Simulation summary

With r2SCAN+rVV10, we obtain for polar orthorhombic (Pca21) HfO2 with Sc on 6.25% of the cation sites and compensating vacancies on 1.56% of the O sites ((111) film at +1% biaxial strain, one quasi-random Hf30Sc2O63 cell, uniform polarization reversal with the polar and spacer layers swapping roles) (remark: not checked against measurements; another path to the same state is lower) an activation barrier for ferroelectric switching of 92.9 meV per formula unit.
Calculations on NaCl (Fm-3m) (stretched along [100], otherwise unconstrained) with DFT (r2SCAN) (remark: past the first instability in r2SCAN) yield a transverse strain perpendicular to the loading direction and to [010] at 10.6% tensile strain of -1.3 %, a transverse strain perpendicular to the loading direction and to [010] at 11.2% tensile strain of -1.4 %, a transverse strain perpendicular to the loading direction and to [010] at 11.9% tensile strain of -1.5 %, a transverse strain perpendicular to the loading direction and to [010] at 12.5% tensile strain of -1.5 %, a transverse strain perpendicular to the loading direction and to [010] at 13.1% tensile strain of -1.6 % and a transverse strain perpendicular to the loading direction and to [010] at 13.8% tensile strain of -1.6 %.
Calculations on the reaction CH3OH* → CH2OH* + H* on Ru(0001) precovered with 1.3 dmpd per nm² (1.59 nm² cell, dmpd: 2,4-dimethylpentadienyl) with harmonic transition-state theory on optB88-vdW//rev-vdW-DF2 (remark: the same calculation in rev-vdW-DF2 missed its lab check on clean surfaces' barriers) yield a log10 k_fwd (s⁻¹) at 200 °C of 5.3, a log10 k_fwd (s⁻¹) at 300 °C of 6.5, a log10 k_fwd (s⁻¹) at 400 °C of 7.3 and a log10 kb (s⁻¹ per site, unit coverages) at 300 °C of 4.5.
Calculations on atomic H adsorbed on Al-terminated RuAl(100) precovered with 16.1 H per nm² (1.61 nm² cell) with RPBE//rev-vdW-DF2 (remark: the same calculation in rev-vdW-DF2 missed its lab check on clean surfaces; the layer rearranges into a higher form than its reference, and a lower one may exist; the clean surface's cell may differ in width) yield a ΔΔE_ads vs. clean surface (positive = weaker binding) of 0.00 eV.
With HSE06 on r2SCAN geometries, we obtain for a single Co atom inserted into an amorphous SiCN:H network with 21 at.% H (charge +3, Fermi level at the gap centre, ⟨lowest-energy site⟩ averaged over the simulation cells) (remark: not checked against measurements; the glass is a bond-switching model; the guest binds to a flaw of the glass in some cells; the glass settled further in some cells) a solution energy relative to an isolated Co atom of 0.69 eV.
With rev-vdW-DF2, we obtain for the band of the bend of OH bonded to two Hf (the 3rd highest in wavenumber of 4 such; 3 modes per cell) at the reacting site after the step O-H* + MoO2Cl2 → O-MoO2Cl* + HCl on hydroxylated monoclinic HfO2(001), with 7.6 bridging OH per nm² (1.1 nm² cell) (remark: not checked against measurements; the product may have lower forms) an IR band intensity per simulation cell (electric field along the surface normal) of 27 km/mol.
With r2SCAN on r2SCAN+rVV10 geometries, we obtain for a surface C atom (bonded to 3 Si, and to Si of the adsorbate; 0.1 Å above the adsorbate-free surface's top heavy atom) beside reacted SiCl4 (split into Cl3Si (on C and Si) and Cl (on Si)) on clean 4H-SiC (11-20) (θ = 0.93 nm⁻²) (remark: other products may be lower) an atoms-in-molecules (AIM) charge on C in the ground state of -2.69 e and a q_Bader(C) with the core hole (hole charge included) of -2.35 e.
Calculations on an ordered monolayer of the amine C18H39N (R-NH2 → RNH2*, R = octadecyl) on bare MgO(100) with r2SCAN+rVV10 on rev-vdW-DF2 geometries (remark: not checked against measurements; a small difference, which magnifies errors) yield a grafting energy per additional molecule between grafting densities of 3.25 and 3.79 nm⁻² (negative = favourable) of -2.4 eV and a grafting energy per additional molecule between grafting densities of 3.79 and 4.55 nm⁻² (negative = favourable) of -2.3 eV.
Calculations on an F atom (bonded to Cl, and to Zr of the surface; one of 2 alike) of intact adsorbed ClF3 on clean (-111)-oriented monoclinic ZrO2 surface (θ = 0.75 nm⁻²) with r2SCAN on r2SCAN+rVV10 geometries (remark: at best metastable, as a reacted form is lower) yield an atoms-in-molecules (AIM) charge on F in the ground state of -0.55 e and an initial-state F 1s CLS range over like atoms (max − min) of 0.31 eV.
With transition-state theory on ωB97M-V//r2SCAN+rVV10 with a CCSD(T) cluster correction, we obtain for the reaction GeH4(g) + H* → GeH3* + H2(g) (exchange with a surface group; the molecule's Ge atom gives one of its own H atoms to the leaving group, and takes the surface's) at a surface Sn atom next to Ge on H-terminated Ge(001)-(2×1) (in-plane supercell area 2.56 nm²) (remark: not checked against measurements) a log10(rate/s⁻¹) per free site from the gas at 1 Torr, 300 °C of -12.4, a log10(rate/s⁻¹) per free site from the gas at 1 Torr, 400 °C of -9.8, a log10(rate/s⁻¹) per free site from the gas at 1 Torr, 500 °C of -7.9, a log10(k/s⁻¹) from the adsorbed state at 300 °C of -5.3, a log10(k/s⁻¹) from the adsorbed state at 400 °C of -2.5 and a log10(k/s⁻¹) from the adsorbed state at 500 °C of -0.4.
With PBEsol on r2SCAN geometries, we obtain for Cd migration by the vacancy mechanism in ZrB2 (P6/mmm) (on Zr's site, paired with a vacancy of Zr, rich limits set by the pure elements or spontaneous vacancies, ignoring other compounds) (remark: the same calculation in r2SCAN missed its lab check; may not be converged with the cell's size; diffusion in real samples may be far faster) a Zr-rich activation energy for diffusion via equilibrium vacancies of 10.90 eV and a B-rich activation energy for diffusion via equilibrium vacancies of 7.65 eV.
Calculations on HfC (Fm-3m) (shear plane (001), shear direction [110], remaining stresses zero) with DFT (r2SCAN) (remark: this method missed its lab check) yield an ideal shear strength (ISS) taken as the first peak in true stress of 32.5 GPa and a normalized ideal shear strength τ_max/G of 0.173.
Calculations on the reaction HI* → H* + I* on Ir(111) precovered with 2.9 PF3 per nm² (1.03 nm² cell) with r2SCAN+rVV10//rev-vdW-DF2 (remark: the same calculation in rev-vdW-DF2 missed its lab check on clean surfaces' barriers; any barrier to entering the layer is left out; the saddle is mainly another motion than the bond's breaking) yield a transition-state energy relative to the gas-phase reactant of -0.81 eV.
Calculations on gaseous Ru(NH2)2Cl2 with ωB97M-V//ωB97X-D3(BJ) yield a ground-state spin multiplicity (2S+1) of 1.
Calculations on an ordered monolayer of the alcohol C12H26O (R-OH → RO* + ½ H2, R = dodecyl) on adsorbate-free Ta(110) surface (5.21 molecules per square nanometre, with 2 in the computational cell) with r2SCAN+rVV10 on rev-vdW-DF2 geometries (remark: this kind of calculation missed its lab check; such changes were mostly too negative) yield a work function shift ΔΦ on coating of -2.72 eV.
With DFT (PBEsol), we obtain for the band of the antisymmetric Al-O stretch of O bonded to three Al and Hf (mixed with the motion of the slab's own bonds; one mode per cell) at the reacting site after the step O-H* + HfCl4 → O-HfCl3* + HCl on amorphous Al2O3 slab bearing 7.2 OH per square nanometer of surface (1.1 nm² per periodic cell) (remark: not checked against measurements; one small patch, and a learned potential made the glass; other bonds also changed, which the equation doesn't show; the product may have lower forms; rough, from few k-points) a sum of the two in-plane components of the infrared intensity per cell of 650 km/mol.
With DFT (r2SCAN), we obtain for a zirconium-for-gallium substitution (Zr_Ga) in GaP (minimum-energy configuration at every charge state) (remark: not checked against measurements) a relaxation volume in charge state 0 of 13.1 Å^3, a min. slope of formation energy vs. (001) biaxial tensile strain across orientational variants of the defect, charge 0 of -99 meV/%, a largest (most positive or least negative) strain derivative of the formation energy among defect orientations, (001) biaxial tension, q = 0 of -50 meV/%, a lowest slope of formation energy vs. tensile strain among defect orientations, uniaxial stress along [110], charge 0 of -49 meV/% and a strain sensitivity of the defect formation energy under [110] uniaxial tensile stress, signed maximum over orientations (q = 0) of -24 meV/%.
With r2SCAN+rVV10, we obtain for a neutral Y atom on Al's site in hydrogen-covered AlN(0001) (H atop 3 of 4 outermost atoms, 1.00 nm² lateral cell) (remark: includes a rearrangement of the surface) a mean length of the Y atom's bonds to the host (in the top atomic layer (a covered site)) of 2.31 Å, a mean length of the Y atom's bonds to the host (in the top atomic layer (a threefold site)) of 2.29 Å, a mean length of the Y atom's bonds to the host (in the third atomic layer) of 2.21 Å and a mean length of the Y atom's bonds to the host (in the fifth atomic layer) of 2.19 Å.
Calculations on an O atom (bonded to 1 Ga and 3 Zn; 3.09 Å from the defect) at an O vacancy (charge 0; the missing O was bonded to 1 Ga and 3 Zn; nearest metals Zn at 1.5 Å, Ga at 2.2 Å, Zn at 2.4 Å, Zn at 2.6 Å and Ga at 3.1 Å) in amorphous InGaZnO_x (In/Ga/Zn molar ratio 1/3/6) with HSE06 on r2SCAN geometries (remark: such values missed their lab check; a learned potential made the glass; it may ionize in a larger cell) yield an electric quadrupole coupling constant C_Q of the O-17 nucleus of 4.14 MHz.
With harmonic transition-state theory on RPBE//rev-vdW-DF2, we obtain for the elementary step cyclo[CCCHCHCHCH]* + O* -> cyclo[CCCCHCHCH]* + OH* on the Rh(100) surface a log10 of the forward rate constant in s⁻¹ at 200 °C, per site at unit coverages of 1.0, a log10 of the forward rate constant in s⁻¹ at 300 °C, per site at unit coverages of 3.0, a log10 of the forward rate constant in s⁻¹ at 400 °C, per site at unit coverages of 4.4 and a log10 kb (s⁻¹ per site, unit coverages) at 300 °C of 11.9.
With PBEsol with a finer k-mesh on r2SCAN+rVV10 geometries, we obtain for a shorted metal-ferroelectric-metal structure of Pca2_1 ZrO2(001) with Mo(110) as top and bottom electrodes (8 cation planes thick, bcc Mo strained to fit the film, abrupt single-domain model, polarization counted from cubic fluorite, with 1/2 O added for each outermost cation at its top interface) (remark: not checked against measurements) a Eup − E_down per unit area of -0.12 J m⁻².
With DFT (r2SCAN), we obtain for an In atom (bonded to 5 O; 3.87 Å from the defect) at interstitial H (charge +1; as a hydroxyl; nearest metals Ga at 2.4 Å, Zn at 2.5 Å, Ga at 3.1 Å, Ga at 3.2 Å and Ga at 3.3 Å) in amorphous InGaZnO_x (In/Ga/Zn molar ratio 1/4/1) (remark: not checked against measurements; a learned potential made the glass; includes a lasting rearrangement of the glass; without the cell's charged background, about 0.2 eV higher per unit of positive charge; with the core hole its sign may differ) an initial-state In 1s core-level binding energy shift relative to the In average in the defect-free film of -0.24 eV and an In 1s binding energy shift without final-state effects, relative to the same atom in the absence of the defect of -0.37 eV.
Calculations on the etch step (*Ge)GeCl3 + Cl(g) → *Ge• + GeCl4(g) (Cl• breaking the last Ge-Ge back bond) on Ge(111), with one H on each top Ge atom (1.25 nm² cell) with r2SCAN+rVV10 (remark: its electronic state is in doubt; without the halogen atom's spin-orbit coupling) yield a zero-point vibrational energy correction to the overall reaction energy, separated reactants to separated products of 0.01 eV.
With DD-r2SCAN, we obtain for Si on Hf's site next to Si on Hf's site in HfSiO4 (I41/amd) (in its lowest form at each charge) (remark: not checked against measurements) a transition level (2−/0) above Ev of 4.98 eV, a pressure coefficient of the (0/-2) charge transition level with respect to the valence band edge of 70 meV/GPa and a pressure derivative of the (0/-2) level depth below the conduction-band minimum of -45 meV/GPa.
Calculations on a Ga atom (bonded to 4 O; 3.71 Å from the defect) at two interstitial H from a split H2 (charge 0; as one H on metal and a hydroxyl; the metals nearest to either H are In at 1.8 Å, Ga at 2.3 Å, In at 2.7 Å, In at 2.7 Å and In at 2.8 Å) in amorphous In-Ga oxide (In:Ga = 1:1) with DFT (r2SCAN) (remark: such values missed their lab check; a learned potential made the glass) yield a ⁷¹Ga quadrupole coupling constant (C_Q) of 18.1 MHz and an electric field gradient asymmetry parameter of 0.41.
With transition-state theory on HSE06-D3(BJ)//r2SCAN+rVV10 with a CCSD(T) cluster correction, we obtain for the reaction (O)2Sn(NMe2)2* + H2O → (O)2Sn(NMe2)(OH)* + HNMe2 (co-reactant's ligand exchange; following O-H* + Sn(NMe2)4 → O-Sn(NMe2)3* + HNMe2 and then O-H* + O-Sn(NMe2)3* → (O)2Sn(NMe2)2* + HNMe2; the grafted Sn is bonded to two O of the surface) on amorphous SiO2 with 4.1 OH per nm² (1.45 nm² cell) (remark: r2SCAN+rVV10 missed its lab check on barriers; one patch of a glass that a learned potential made; the products lie above the transition state) a log10(r/s⁻¹) per free site from the gas at 1 Torr and 100 °C of 2.4, a log10(r/s⁻¹) per free site from the gas at 1 Torr and 200 °C of 2.2, a log10(r/s⁻¹) per free site from the gas at 1 Torr and 300 °C of 2.1, a log10(r/s⁻¹) per free site from the gas at 1 Torr and 400 °C of 2.1, a log10(k/s⁻¹) from the adsorbed state at 100 °C of 5.6 and a log10(k/s⁻¹) from the adsorbed state at 200 °C of 7.1.
With r2SCAN+rVV10//rev-vdW-DF2, we obtain for the reaction Mo(Cp)* → Mo(cyclo[CCHCHCHCH])* + H* on Si-terminated Mo5Si3(110) (remark: the same calculation in rev-vdW-DF2 missed its lab check) an activation barrier relative to the adsorbed reactant of 1.54 eV.
Calculations on a sulfur-for-antimony substitution (S_Sb) in GaSb (+1 charge state, Td symmetry) with HSE06 at r2SCAN's lattice yield a S–Ga separation averaged over 4 neighbours of the defect's sulfur atom (64-site supercell, single-k-point sampling) of 2.558 Å.
Calculations on a surface Al atom (bonded to 9 Al, and to O of the adsorbate; 0.2 Å above the adsorbate-free surface's top heavy atom) beside intact adsorbed Si(OEt)4 on bare Al(111) (coverage 0.91 per nm²) with r2SCAN on r2SCAN+rVV10 geometries yield an atoms-in-molecules (AIM) charge on Al in the ground state of 0.37 e and a q_Bader(Al) with the core hole (hole charge included) of -0.88 e.
Calculations on an N atom (bonded to 1 Si at 1.80 Å and 3 Ga at 2.00 to 2.02 Å; 3.3 Å from the defect's centre; 0.5 Å into the Al0.25Ga0.75N from the interface at the N face (000-1) of Al0.25Ga0.75N) at an N dangling bond (backed by two Al and one Ga) with O in place of the N (charge 0; 1.0 Å into the Al0.25Ga0.75N from the interface at the N face (000-1) of Al0.25Ga0.75N) in a stack of SiO2 on polar-face Al0.25Ga0.75N with r2SCAN ΔSCF on HSE06 geometries (remark: atoms' shifts narrowly missed their lab check; one small model of the interface) yield a N 1s core-level shift relative to the same atom in the defect-free structure of 0.13 eV.
With r2SCAN+rVV10, we obtain for a Mo atom (in F4Mo; bonded to 4 F, and to N of the surface) of reacted MoF6 (split into F3Mo (on N) and 3 × F (on Si)) on clean β-Si3N4(0001) surface (θ = 0.67 nm⁻²) (remark: the surface is metastable, as it has a lower form; other products may be lower) a d_min(Mo–F) of 1.82 Å, a Mo-F bond length (max) of 2.33 Å, an interatomic distance of the Mo-N bond (adsorbate to substrate) of 1.68 Å and a vertical position with respect to the top non-H surface atom prior to adsorption of 1.9 Å.
Calculations on a silver–indium defect pair (Ag_Zn–In_Zn) in ZnO (charge +1, spin 1/2, about C1 symmetry, nucleus: In with 4 O at 2.01 to 2.06 Å, part of the defect, 3.55 Å from the atom with the most spin) with DD-PBE0 on HSE06 geometries (remark: rough, as it's sensitive to the k-mesh; the isotropic part lacks core polarization) yield an isotropic part of the ¹¹⁵In hyperfine interaction of -3.96 MHz and an axial hyperfine parameter b for indium-115 (with A∥ = a + 2b) of -0.26 MHz.